Simulation summary

With r2SCAN+rVV10, we obtain for La6SnAs2Se3 in C2/m a band center ε_5p − E$_{F}$ of occupied Sn states of -1.25 eV, an As 4s electron count per atom (filled states) of 1.5, a band center ε_4s − E$_{F}$ of occupied As states of -10.50 eV, an As 4p electron count per atom (filled states) of 3.8, a band center ε_4p − E$_{F}$ of occupied As states of -2.52 eV and a Se 4p electron count per atom (filled states) of 4.5.
Calculations on Sn5Te7 in P-3m1 with r2SCAN+rVV10 yield a band center ε_5p − E$_{F}$ of occupied Te states of -2.76 eV.
Calculations on La$_{6}$SbAs$_{2}$Te$_{3}$ in C2/m with r2SCAN+rVV10 yield a band center ε_5s − E$_{F}$ of occupied Te states of -11.95 eV, a Te 5p electron count per atom (filled states) of 4.4 and a band center ε_5p − E$_{F}$ of occupied Te states of -3.69 eV.
Calculations on Y$_{6}$BSe$_{3}$S$_{2}$ in C2/m with DFT-r2SCAN yield a band center ε_3p − E$_{F}$ of occupied S states of -5.36 eV.
Calculations on PtInBi in F-43m with DFT-r2SCAN yield a band center ε_6s − E$_{F}$ of occupied Bi states of -11.29 eV, a Bi 6p electron count per atom (filled states) of 3.0 and a band center ε_6p − E$_{F}$ of occupied Bi states of -3.92 eV.
Calculations on Sc4InC2Sb in P-6m2 with DFT-r2SCAN yield a band center ε_2p − E$_{F}$ of occupied C states of -2.19 eV, a Sb 5s electron count per atom (filled states) of 1.7, a band center ε_5s − E$_{F}$ of occupied Sb states of -9.64 eV, a Sb 5p electron count per atom (filled states) of 3.6 and a band center ε_5p − E$_{F}$ of occupied Sb states of -3.17 eV.
Calculations on Cu$_{3}$SiSeS$_{3}$ in Cm with DFT-r2SCAN yield a band center ε_3p − E$_{F}$ of occupied S states of -4.17 eV.
Calculations on CsRb$_{2}$PuI$_{8}$ in P2/m with r2SCAN+U yield a band center ε_5f − E$_{F}$ of occupied Pu states of -2.12 eV, an I 5p electron count per atom (filled states) of 5.3 and a band center ε_5p − E$_{F}$ of occupied I states of -1.61 eV.
Calculations on Y8GeAs3Te3 in R-3m with r2SCAN+rVV10 yield a band center ε_5p − E$_{F}$ of occupied Te states of -4.13 eV.
Calculations on AgMnP$_{2}$Se$_{6}$ in C2 with r2SCAN+rVV10 yield a band center ε_4p − E$_{F}$ of occupied Se states of -3.12 eV.
Calculations on EuIrP in P2$_{1}$3 with DFT-r2SCAN yield a band center ε_3p − E$_{F}$ of occupied P states of -4.49 eV.
With r2SCAN+rVV10, we obtain for BaAlAs2 in Immm a band center ε_4p − E$_{F}$ of occupied As states of -2.07 eV.
With DFT-r2SCAN, we obtain for Pa$_{2}$CH$_{2}$ in P-3m1 a band center ε_1s − E$_{F}$ of occupied H states of -5.27 eV.
Calculations on Ag$_{2}$GaSnS$_{4}$ in I-4 with DFT-r2SCAN yield a band center ε_5s − E$_{F}$ of occupied Sn states of -6.95 eV, a Sn 5p electron count per atom (filled states) of 1.7, a S 3p electron count per atom (filled states) of 4.7 and a band center ε_3p − E$_{F}$ of occupied S states of -4.01 eV.
With DFT-r2SCAN, we obtain for Bi$_{2}$Nb$_{3}$S$_{6}$ in P6$_{3}$/mcm a band center ε_3p − E$_{F}$ of occupied S states of -3.59 eV.
With r2SCAN+rVV10, we obtain for La4GeBi2Se in P2/m a band center ε_4p − E$_{F}$ of occupied Ge states of -1.01 eV, a Bi 6s electron count per atom (filled states) of 1.6, a band center ε_6s − E$_{F}$ of occupied Bi states of -10.23 eV, a Bi 6p electron count per atom (filled states) of 3.7, a band center ε_6p − E$_{F}$ of occupied Bi states of -1.70 eV and a Se 4p electron count per atom (filled states) of 4.6.
With r2SCAN+rVV10, we obtain for Cu5Ge2Te7 in C2 a band center ε_5s − E$_{F}$ of occupied Te states of -11.69 eV, a Te 5p electron count per atom (filled states) of 4.4 and a band center ε_5p − E$_{F}$ of occupied Te states of -3.29 eV.
With r2SCAN+rVV10, we obtain for Sr2InSbP in P21/m a band center ε_5p − E$_{F}$ of occupied Sb states of -2.17 eV, a P 3p electron count per atom (filled states) of 4.6 and a band center ε_3p − E$_{F}$ of occupied P states of -2.19 eV.
With r2SCAN+rVV10, we obtain for Y$_{8}$Bi$_{3}$Te$_{4}$Se in R-3m a band center ε_5s − E$_{F}$ of occupied Te states of -12.80 eV, a Te 5p electron count per atom (filled states) of 4.5, a band center ε_5p − E$_{F}$ of occupied Te states of -4.48 eV, a Se 4p electron count per atom (filled states) of 4.6 and a band center ε_4p − E$_{F}$ of occupied Se states of -5.16 eV.
Calculations on LaIrIn$_{2}$Te in P4/mmm with r2SCAN+rVV10 yield a band center ε_5p − E$_{F}$ of occupied Te states of -2.30 eV.
Calculations on Zr$_{4}$Ti$_{2}$C$_{3}$S$_{3}$ in C2/c with DFT-r2SCAN yield a band center ε_3p − E$_{F}$ of occupied S states of -5.08 eV.
With r2SCAN+rVV10, we obtain for MgCuSn$_{2}$As$_{4}$ in I-4 a band center ε_4s − E$_{F}$ of occupied As states of -10.56 eV, an As 4p electron count per atom (filled states) of 3.9 and a band center ε_4p − E$_{F}$ of occupied As states of -2.47 eV.
With DFT-r2SCAN, we obtain for Na3Cr2US6 in C2/m a band center ε_3p − E$_{F}$ of occupied S states of -4.06 eV.
With DFT-r2SCAN, we obtain for LaNiAs in P-6m2 a band center ε_4s − E$_{F}$ of occupied As states of -11.23 eV, an As 4p electron count per atom (filled states) of 3.8 and a band center ε_4p − E$_{F}$ of occupied As states of -3.40 eV.
Calculations on Y5GeAs4 in I4/m with DFT-r2SCAN yield a band center ε_4s − E$_{F}$ of occupied As states of -10.08 eV, an As 4p electron count per atom (filled states) of 3.9 and a band center ε_4p − E$_{F}$ of occupied As states of -2.00 eV.
With r2SCAN+rVV10, we obtain for SrInAs in Pnma a band center ε_4p − E$_{F}$ of occupied As states of -2.82 eV.
Calculations on Hf$_{2}$As$_{2}$TeS in Imm2 with DFT-r2SCAN yield a band center ε_5s − E$_{F}$ of occupied Te states of -11.49 eV, a Te 5p electron count per atom (filled states) of 4.2, a band center ε_5p − E$_{F}$ of occupied Te states of -3.14 eV, a S 3p electron count per atom (filled states) of 4.6 and a band center ε_3p − E$_{F}$ of occupied S states of -3.13 eV.
Calculations on Tl$_{5}$AsTe in P2$_{1}$/m with r2SCAN+rVV10 yield a band center ε_4p − E$_{F}$ of occupied As states of -2.32 eV, a Te 5s electron count per atom (filled states) of 1.7, a band center ε_5s − E$_{F}$ of occupied Te states of -11.10 eV, a Te 5p electron count per atom (filled states) of 4.3 and a band center ε_5p − E$_{F}$ of occupied Te states of -2.48 eV.
With r2SCAN+rVV10, we obtain for Cs$_{3}$Am$_{2}$Cl$_{8}$ in P-1 a band center ε_3p − E$_{F}$ of occupied Cl states of -3.86 eV.
With DFT-r2SCAN, we obtain for Y$_{6}$NiSe$_{3}$S$_{2}$ in C2/m a band center ε_3p − E$_{F}$ of occupied S states of -5.09 eV.
Calculations on AuSnGeTe3 in No. 11 with r2SCAN+rVV10 yield a band center ε_4s − E$_{F}$ of occupied Ge states of -7.55 eV, a Ge 4p electron count per atom (filled states) of 2.2, a Te 5s electron count per atom (filled states) of 1.8, a band center ε_5s − E$_{F}$ of occupied Te states of -11.32 eV, a Te 5p electron count per atom (filled states) of 4.2 and a band center ε_5p − E$_{F}$ of occupied Te states of -2.88 eV.
With r2SCAN+rVV10, we obtain for SrIn8Bi6 in R-3 a band center ε_6p − E$_{F}$ of occupied Bi states of -2.85 eV.